Computed values

We ran r2SCAN on PrThCo₄ (Pmmm) and found that its theoretical density is 8.89 g/cc, its energy above the convex hull of competing phases is 31 meV/atom and its total density of states (TDOS) at E_F is 0.65 per eV per atom.